Calculated properties

gaseous W(vinyl)F5, name: pentafluoro(vinyl)tungsten by binary-encounter-Bethe (BEB) theory on G0W0 levels//ωB97X-D3(BJ) (remark: not checked against measurements) => Maxwellian-averaged ionization rate coefficient at an electron temperature of 2 eV 1.1e-16 m³/s, Maxwellian-averaged ionization rate coefficient at an electron temperature of 3 eV 1.2e-15 m³/s, Maxwellian-averaged ionization rate coefficient at an electron temperature of 5 eV 1.1e-14 m³/s, Maxwellian-averaged ionization rate coefficient at an electron temperature of 10 eV 7.2e-14 m³/s
gaseous SeMe(NHtBu), name: (tert-butylamido)(methyl)selenium by binary-encounter-Bethe (BEB) theory on G0W0 levels//ωB97X-D3(BJ) (remark: not checked against measurements) => Maxwellian-averaged ionization rate coefficient at an electron temperature of 2 eV 8.6e-16 m³/s, Maxwellian-averaged ionization rate coefficient at an electron temperature of 3 eV 5.8e-15 m³/s, Maxwellian-averaged ionization rate coefficient at an electron temperature of 5 eV 3.4e-14 m³/s, Maxwellian-averaged ionization rate coefficient at an electron temperature of 10 eV 1.6e-13 m³/s
gaseous AlH2(OSiH3), name: dihydrido(siloxo)aluminium by binary-encounter-Bethe (BEB) theory on G0W0 levels//ωB97X-D3(BJ) (remark: not checked against measurements) => Maxwellian-averaged ionization rate coefficient at an electron temperature of 2 eV 1.7e-16 m³/s, Maxwellian-averaged ionization rate coefficient at an electron temperature of 3 eV 1.7e-15 m³/s, Maxwellian-averaged ionization rate coefficient at an electron temperature of 5 eV 1.2e-14 m³/s, Maxwellian-averaged ionization rate coefficient at an electron temperature of 10 eV 6.8e-14 m³/s
gaseous Fe(C4H6), name: (butadiene)iron by binary-encounter-Bethe (BEB) theory on G0W0 levels//ωB97X-D3(BJ) (remark: not checked against measurements) => Maxwellian-averaged ionization rate coefficient at an electron temperature of 2 eV 1.1e-15 m³/s, Maxwellian-averaged ionization rate coefficient at an electron temperature of 3 eV 5.7e-15 m³/s, Maxwellian-averaged ionization rate coefficient at an electron temperature of 5 eV 2.7e-14 m³/s, Maxwellian-averaged ionization rate coefficient at an electron temperature of 10 eV 1.2e-13 m³/s
gaseous AuBr, name: gold monobromide by binary-encounter-Bethe (BEB) theory on G0W0 levels//ωB97X-D3(BJ) (remark: not checked against measurements) => Maxwellian-averaged ionization rate coefficient at an electron temperature of 2 eV 4.4e-16 m³/s, Maxwellian-averaged ionization rate coefficient at an electron temperature of 3 eV 3.3e-15 m³/s, Maxwellian-averaged ionization rate coefficient at an electron temperature of 5 eV 2e-14 m³/s, Maxwellian-averaged ionization rate coefficient at an electron temperature of 10 eV 9e-14 m³/s
gaseous Ru(cod), name: (1,5-cyclooctadiene)ruthenium by binary-encounter-Bethe (BEB) theory on G0W0 levels//ωB97X-D3(BJ) (remark: not checked against measurements) => Maxwellian-averaged ionization rate coefficient at an electron temperature of 2 eV 2.7e-15 m³/s, Maxwellian-averaged ionization rate coefficient at an electron temperature of 3 eV 1.4e-14 m³/s, Maxwellian-averaged ionization rate coefficient at an electron temperature of 5 eV 6.5e-14 m³/s, Maxwellian-averaged ionization rate coefficient at an electron temperature of 10 eV 2.7e-13 m³/s
gaseous Hf(SiH3)4, name: tetrakis(silyl)hafnium by binary-encounter-Bethe (BEB) theory on G0W0 levels//ωB97X-D3(BJ) (remark: not checked against measurements) => Maxwellian-averaged ionization rate coefficient at an electron temperature of 2 eV 1.1e-15 m³/s, Maxwellian-averaged ionization rate coefficient at an electron temperature of 3 eV 8e-15 m³/s, Maxwellian-averaged ionization rate coefficient at an electron temperature of 5 eV 4.7e-14 m³/s, Maxwellian-averaged ionization rate coefficient at an electron temperature of 10 eV 2.1e-13 m³/s
gaseous SbCl2, name: antimony dichloride by binary-encounter-Bethe (BEB) theory on G0W0 levels//ωB97X-D3(BJ) (remark: not checked against measurements) => Maxwellian-averaged ionization rate coefficient at an electron temperature of 2 eV 4.3e-16 m³/s, Maxwellian-averaged ionization rate coefficient at an electron temperature of 3 eV 3.2e-15 m³/s, Maxwellian-averaged ionization rate coefficient at an electron temperature of 5 eV 2e-14 m³/s, Maxwellian-averaged ionization rate coefficient at an electron temperature of 10 eV 9.4e-14 m³/s
gaseous SrCl, name: strontium monochloride by binary-encounter-Bethe (BEB) theory on G0W0 levels//ωB97X-D3(BJ) (remark: not checked against measurements) => Maxwellian-averaged ionization rate coefficient at an electron temperature of 2 eV 3e-15 m³/s, Maxwellian-averaged ionization rate coefficient at an electron temperature of 3 eV 1.1e-14 m³/s, Maxwellian-averaged ionization rate coefficient at an electron temperature of 5 eV 3.8e-14 m³/s, Maxwellian-averaged ionization rate coefficient at an electron temperature of 10 eV 1.1e-13 m³/s
gaseous CdMe, name: methylcadmium by binary-encounter-Bethe (BEB) theory on G0W0 levels//ωB97X-D3(BJ) (remark: not checked against measurements) => Maxwellian-averaged ionization rate coefficient at an electron temperature of 2 eV 7.4e-16 m³/s, Maxwellian-averaged ionization rate coefficient at an electron temperature of 3 eV 3.7e-15 m³/s, Maxwellian-averaged ionization rate coefficient at an electron temperature of 5 eV 1.7e-14 m³/s, Maxwellian-averaged ionization rate coefficient at an electron temperature of 10 eV 7e-14 m³/s
gaseous CuF(OH), name: fluoro(hydroxo)copper by binary-encounter-Bethe (BEB) theory on G0W0 levels//ωB97X-D3(BJ) (remark: not checked against measurements) => Maxwellian-averaged ionization rate coefficient at an electron temperature of 2 eV 4.9e-17 m³/s, Maxwellian-averaged ionization rate coefficient at an electron temperature of 3 eV 5.8e-16 m³/s, Maxwellian-averaged ionization rate coefficient at an electron temperature of 5 eV 5e-15 m³/s, Maxwellian-averaged ionization rate coefficient at an electron temperature of 10 eV 3.2e-14 m³/s
gaseous Rh(O2CH)3, name: tris(formato)rhodium by binary-encounter-Bethe (BEB) theory on G0W0 levels//ωB97X-D3(BJ) (remark: not checked against measurements) => Maxwellian-averaged ionization rate coefficient at an electron temperature of 2 eV 3e-16 m³/s, Maxwellian-averaged ionization rate coefficient at an electron temperature of 3 eV 2.8e-15 m³/s, Maxwellian-averaged ionization rate coefficient at an electron temperature of 5 eV 2.1e-14 m³/s, Maxwellian-averaged ionization rate coefficient at an electron temperature of 10 eV 1.2e-13 m³/s